| formula | system | theory | result |
|---|---|---|---|
| product complex of the gas-phase reaction Si(CH3)3(OCH3) + Si(OH)3(Si(OH)3) → Si(CH3)3(Si(OH)3) + Si(OH)3(OCH3) | singlet; second reactant: a molecular model of an oxygen vacancy, which is an Si-Si bond; surface modeled: silica | ωB97X-D3(BJ) | Si-O distance (bond that the reaction forms) 1.65 Å; Si-O Mayer bond order (bond that the reaction forms) 1.05 |
| first intermediate in the aqueous cleavage of the Si-O bond of Si(OSiH3)3-OH (a cluster model of SiO2) by HF2⁻ with NH4⁺ | 3 further explicit waters, etchant at 1 mol/L, its parts already together, associative path; at this point: adduct | B3LYP-D4/C-PCM | Si-O distance (bond to the leaving group) 1.674 Å; Si-F distance (new bond) 1.751 Å; angle between the new bond and the bond to the leaving group 89 degrees |
| second transition state in the aqueous cleavage of the Si-O bond of Si(SiH3)3-OH (a cluster model of silicon) by HF | 3 further explicit waters, etchant at 1 mol/L, associative path; at this point: Si-O breaks and 2 H transfers | B3LYP-D4/C-PCM | Si-O distance (bond to the leaving group) 1.903 Å; magnitude of the imaginary frequency 342 cm-1 |
| the first transition state in the aqueous cleavage of the Si-O bond of Si(OH)3-OAs(OH)2 (a cluster model of arsenic-doped oxide) by HF with H3O⁺ | 3 further explicit waters, etchant at 1 mol/L, its parts already together, associative path; at this point: Si-F forms and H transfer | B3LYP-D4/C-PCM | Si-O distance (bond to the leaving group) 1.619 Å; magnitude of the imaginary frequency 175 cm-1; Si-F distance (forming bond) 2.415 Å; angle between the forming bond and the bond to the leaving group 83 degrees |
| the third transition state in the aqueous cleavage of the Si-O bond of Si(OH)3-OH by HF with acetic acid | 3 further explicit waters, etchant at 1 mol/L, its parts already together, associative path; at this point: Si-O breaks | B3LYP-D4/C-PCM | Si-O distance (bond to the leaving group) 2.221 Å; magnitude of the imaginary frequency 142 cm-1 |
| third transition state in the aqueous cleavage of the Si-O bond of Si(OH)2-O in the ring Si(OH)2O(SiH2O)2 (a cluster model of strained SiO2) by acid hydrolysis with H3O⁺ | 3 further explicit waters, etchant at 1 mol/L, associative path; at this point: Si-O breaks and H transfer | B3LYP-D4/C-PCM | Si-O distance (bond to the leaving group) 2.176 Å; magnitude of the imaginary frequency 116 cm-1 |
| third transition state in the aqueous cleavage of the Si-O bond of Si(CH=CH2)(OH)2-OSiH3 (a cluster model of a low-k film or a silane's monolayer) by water (helped by H3PO4) | 3 further explicit waters, etchant at 1 mol/L, associative path; at this point: Si-O breaks and H transfer | B3LYP-D4/C-PCM | Si-O distance (bond to the leaving group) 1.921 Å; magnitude of the imaginary frequency 680 cm-1 |
| the second intermediate in the aqueous cleavage of the Si-O bond of Si(CH3)2(OH)-OSi(OH)3 (a cluster model of a low-k organosilicate) by water | 3 further explicit waters, in pure water, associative path; at this point: adduct | B3LYP-D4/C-PCM | Si-O distance (bond to the leaving group) 1.792 Å |
| the first transition state in the aqueous cleavage of the Si-O bond of Si(OSiH3)2F-OSiH3 (a cluster model of SiO2) by water | 3 further explicit waters, in pure water, associative path; at this point: Si-O forms | B3LYP-D4/C-PCM | Si-O distance (bond to the leaving group) 1.633 Å; magnitude of the imaginary frequency 120 cm-1; Si-O distance (forming bond) 2.320 Å; angle between the forming bond and the bond to the leaving group 81 degrees |
| second activated complex formed as HCl splits the silicon–oxygen bond of Si(OH)2F-OSi(OH)3 (a cluster mimicking SiO2) in aqueous solution | 3 further explicit waters, etchant at 1 mol/L, its parts already together, associative path; at this point: Si-O breaks | B3LYP-D4/C-PCM | Si-O distance (bond to the leaving group) 2.219 Å; magnitude of the imaginary frequency 138 cm-1 |
| TS2 for Si–O cleavage in SiF3-OSiF3 (SiO2 cluster model) by F⁻ in water | 3 further explicit waters, etchant at 1 mol/L, associative path; at this point: Si-O forms | B3LYP-D4/C-PCM | Si-O distance (bond to the leaving group) 1.690 Å; magnitude of the imaginary frequency 84 cm-1; Si-O distance (forming bond) 3.116 Å; angle between the forming bond and the bond to the leaving group 73 degrees |
| first intermediate in the aqueous cleavage of the Si-O bond of Si(OH)2F-OSiH3 (a cluster model of SiO2) by H3PO4 with H3O⁺ | 3 further explicit waters, etchant at 1 mol/L, its parts already together, associative path; at this point: adduct | B3LYP-D4/C-PCM | Si-O distance (bond to the leaving group) 1.649 Å |
| Si(CH3)2(OH)-OSi(OH)3 (solvent: water) | before any attack on the bond shown by the dash | B3LYP-D4/C-PCM | Si-O distance (bond to the leaving group) 1.662 Å |
| the second intermediate in the aqueous cleavage of the Si-O bond of Si(OSiH3)F2-OSiH3 (a cluster model of SiO2) by NH2O⁻ | 3 further explicit waters, etchant at 1 mol/L, associative path; at this point: adduct | B3LYP-D4/C-PCM | Si-O distance (bond to the leaving group) 1.752 Å |
| second transition state in the aqueous cleavage of the Si-O bond of Si(OH)3-OH by NH2O⁻ | 3 further explicit waters, etchant at 1 mol/L, associative path; at this point: Si-O breaks | B3LYP-D4/C-PCM | Si-O distance (bond to the leaving group) 2.431 Å; magnitude of the imaginary frequency 158 cm-1 |
| fourth transition state in the aqueous cleavage of the Si-O bond of Si(OSiH3)2Cl-OSiH3 (a cluster model of SiO2) by water (helped by H3PO4) | 3 further explicit waters, etchant at 1 mol/L, associative path; at this point: Si-O breaks | B3LYP-D4/C-PCM | Si-O distance (bond to the leaving group) 2.296 Å; magnitude of the imaginary frequency 126 cm-1 |
| the first transition state in the aqueous cleavage of the Si-O bond of Si(OH)2F-OSiH3 (a cluster model of SiO2) by acid hydrolysis with H3O⁺ | 3 further explicit waters, etchant at 1 mol/L, associative path; at this point: Si-O forms | B3LYP-D4/C-PCM | Si-O distance (bond to the leaving group) 1.621 Å; magnitude of the imaginary frequency 141 cm-1; Si-O distance (forming bond) 2.255 Å; angle between the forming bond and the bond to the leaving group 81 degrees |
| second intermediate in the aqueous cleavage of the Si-O bond of SiF3-OSi(CH3)3 (a cluster model of a silylated oxide or low-k film) by HF | 3 further explicit waters, etchant at 1 mol/L, associative path; at this point: adduct | B3LYP-D4/C-PCM | Si-O distance (bond to the leaving group) 1.871 Å |
| the second intermediate in the aqueous cleavage of the Si-O bond of Si(OSiH3)(OH)2-OSiH3 (a cluster model of SiO2) by water (helped by acetic acid) | 3 further explicit waters, etchant at 1 mol/L, associative path; at this point: adduct | B3LYP-D4/C-PCM | Si-O distance (bond to the leaving group) 1.779 Å |
| first transition state in the aqueous cleavage of the Si-O bond of Si(OH)-O at a corner of the cube Si8O12, whose other corners bear H (a cluster model of SiO2) by HF2⁻ | 3 further explicit waters, etchant at 1 mol/L, associative path; at this point: Si-F forms | B3LYP-D4/C-PCM | Si-O distance (bond to the leaving group) 1.642 Å; magnitude of the imaginary frequency 128 cm-1; Si-F distance (forming bond) 2.162 Å; angle between the forming bond and the bond to the leaving group 81 degrees |
| transition state 2 of the Si(OH)3-OSiH3 + HF2⁻ reaction in aqueous solution (Si–O scission, cluster model of SiO2) | 2 further explicit waters, etchant at 1 mol/L, associative path; at this point: H transfer | B3LYP-D4/C-PCM | Si-O distance (bond to the leaving group) 1.905 Å; magnitude of the imaginary frequency 69 cm-1 |
| seventh transition state in the aqueous cleavage of the Si-O bond of Si(NH2)2(OH)-OSiH3 (a cluster model of silicon oxynitride) by water (helped by H3PO4) | 3 further explicit waters, etchant at 1 mol/L, associative path; at this point: H transfer | B3LYP-D4/C-PCM | Si-O distance (bond to the leaving group) 1.784 Å; magnitude of the imaginary frequency 572 cm-1 |